Formula & Case & Method & Cl-Sn-N bond angle (min.) [deg] & Largest ∠Cl–Sn–N [deg] & Cl-Sn-O bond angle (min.) [deg] & Largest ∠Cl–Sn–O [deg] & ∠N–Sn–O [deg] \\
\hline
gaseous SnCl3(dmae)⁻ & doublet, anion of: trichloro(2-dimethylaminoethoxo)tin & ωB97X-D3(BJ) & 84 & 169 & 94 & 98 & 75 \\